DFT results

| compound | space group | functional | density of states at the Fermi level [per eV per atom] |
|---|---|---|---|
| LaMg8Zn4 | I4/mmm | r²SCAN | 0.30 |